1. hexagonal ruthenium metal (Ru) in No. 194, random distribution of Ag on the Ru sublattice, N_defects/N_sites = 6.2/100, static ions, directional average: LDA + Kubo-Greenwood on PBEsol geometries ρ_res 24.7 μΩ-cm, specific residual resistivity of the defects ρ_0/c 4.0 μΩ cm per % of sites
2. cubic aluminium (Al) in No. 225, random distribution of Sn on the Al sublattice, N_defects/N_sites = 25.0/100, static ions, directional average: r2SCAN + Kubo-Greenwood on PBEsol geometries (remark: the lattice partly rebuilt itself on relaxing; a cell changed shape, which a film might not allow) ρ_res 20.0 μΩ-cm, specific residual resistivity of the defects ρ_0/c 0.80 μΩ cm per % of sites
3. cubic Al2La in No. 227, chemical (antisite) disorder, long-range order parameter S = 0.76, with 1 fully ordered and 0 fully disordered, static lattice, directionally averaged: LDA + Kubo-Greenwood on PBEsol geometries (remark: not checked against measurements; from only two cells; the lattice partly rebuilt itself on relaxing) ρ_res 133 μΩ-cm
4. cubic molybdenum (Mo) in No. 229, random distribution of S on the Mo sublattice, N_defects/N_sites = 3.0/100, static ions, directional average: PBEsol + Kubo-Greenwood ρ_res 27.0 μΩ-cm, specific residual resistivity of the defects ρ_0/c 9.0 μΩ cm per % of sites
5. cubic IrAl in No. 221, random distribution of Cl on the Ir sublattice, mean over directions with stationary atoms, defect-to-lattice-site ratio 11.8:100, or 24% of the iridium positions: PBEsol + Kubo-Greenwood (remark: spin-orbit coupling, which is left out, would probably raise it; the lattice partly rebuilt itself on relaxing; a cell changed shape, which a film might not allow; not fully relaxed) ρ_res 272 μΩ-cm, specific residual resistivity of the defects ρ_0/c 23 μΩ cm per % of sites
6. cubic zirconium mononitride (ZrN) in No. 225, random distribution of F on the N sublattice, mean over directions with stationary atoms, defect-to-lattice-site ratio 12.0:100, or 24% of the nitrogen positions: LDA + Kubo-Greenwood on PBEsol geometries (remark: many defects may have changed form on relaxing) ρ_res 123 μΩ-cm, specific residual resistivity of the defects ρ_0/c 10 μΩ cm per % of sites
7. amorphous phase of Ru45W30N25, melt-quenched, static structure: PBEsol + Kubo-Greenwood (remark: the same calculation in r2SCAN missed its lab check on glasses; a learned potential made the glass) electrical resistivity in the T → 0 limit 156 μΩ-cm
8. orthorhombic titanium disilicide (TiSi2) in No. 70, random distribution of Ga on the Si sublattice, mean over directions with stationary atoms, defect-to-lattice-site ratio 11.9:100, or 18% of the silicon positions: r2SCAN + Kubo-Greenwood on PBEsol geometries ρ_res 23.6 μΩ-cm, specific residual resistivity of the defects ρ_0/c 2.0 μΩ cm per % of sites
9. Ir in Fm-3m, randomly placed I atoms on Ir sites, 5.8 per 100 lattice sites, atoms at rest, averaged over directions: LDA + Kubo-Greenwood on PBEsol geometries ρ_res 29.8 μΩ-cm, specific residual resistivity of the defects ρ_0/c 5.2 μΩ cm per % of sites